DFT results

| compound | symmetry | case | method | remark | result |
|---|---|---|---|---|---|
| Sc3CoPt2 | P4/mmm | -1.5% biaxial strain in the (001) plane | DFT (PBEsol) | doubtful | magnetization M 0.08 μB/atom |
| TaOI3 | C2/m | - | BEEF-vdW | - | calculated energy band gap 1.01 eV |
| FeMnO3 | P2_1/m | at 12 GPa | MGGAC | - | maximum spin magnetic moment on a single atom 3.827 Bohr magnetons |
| SrCu | Pm-3m | - | PBEsol+D3(BJ) | - | mean atomic volume 23.4 Å³/atom |